First-principles data

crystal; space group; case; functional; result; experiment
hexagonal Hf5Si3; P6_3/mcm, no. 193; compare: mixture; LDA against the same mixture relaxed again; energy above the competing phase assemblage in the local-density approximation 35 meV per atom; -
In2Ga4S9; P-4n2; (110) surface; r2SCAN+rVV10; ionisation energy 6.28 eV; -
trigonal CaYGa2As3; P3m1, no. 156; -; r2SCAN+rVV10; "density ρ 5.00 g/cm3; decomposition energy ΔE_d (compound minus competing phases) 52 meV per atom; energy of cohesion 4.14 eV/atom; total DOS at the Fermi energy 0.02 per eV per atom"; -
monoclinic AgS3O10; C2/c, no. 15; -; r2SCAN; average volume per atom 14.4 Å3/atom; -
B-type yttrium(III) oxide; -; -; r2SCAN+rVV10; "average surface energy of the equilibrium crystal shape 1.29 J/m²; percentage of total facet area from the dominant form in the equilibrium morphology 26 %; Wulff shape flatness 1.23; elongation of the Wulff shape 1.04; sphericity Ψ of the equilibrium particle shape 0.89; energy of formation of a 5 nm nanocrystal -3.752 eV/atom"; mean surface energy = 2.78 J/m² (monoclinic, surface enthalpy)
tetragonal Ba4Zn2O; P4/nmm, no. 129; -; r2SCAN; heat of formation -0.86 eV/atom; -
rhombohedral ordered GeTe0.5Se0.5; R3m, no. 160; -; HSE06; calculated bandgap energy 0.76 eV; -
ThCo; Cmcm; -; r2SCAN; bulk elastic modulus 104 GPa; -
Li3RuIr6; P-6m2; (0001) surface, slab: large; learned potential, on a structure that it relaxed and DFT didn't; "OH adsorption energy from a machine learning potential (structure relaxed with that potential, not DFT) -1.28 eV; OOH adsorption energy from a machine learning potential (structure relaxed with that potential, not DFT) 2.15 eV; adsorption energy of OH relative to that of OOH from a machine-learned interatomic potential (geometry optimized with the potential, not with DFT) -3.43 eV"; -
NiAs-type vanadium phosphide; -; -; r2SCAN+rVV10; "maximum magnetic moment on an individual atom 1.09 μ_B; net magnetization 0.00 T; magnitude of the spin polarisation of the Fermi-level density of states 0.00 %; energy by which FM order is favored over the best competing order -47 meV per magnetic atom"; -
Hg5Cd41Te; P3; -; r2SCAN+rVV10; "density ρ 9.08 g/cm3; decomposition energy ΔE_d (compound minus competing phases) 21 meV per atom; energy of cohesion 1.30 eV/atom; total DOS at the Fermi energy 0.23 per eV per atom"; -
orthorhombic ordered In0.2Al0.8N; Cmc2_1, no. 36; -; DD-RSH-CAM with spin-orbit coupling; calculated E_g^dir − E_g (DD-RSH-CAM) 0.00 eV; -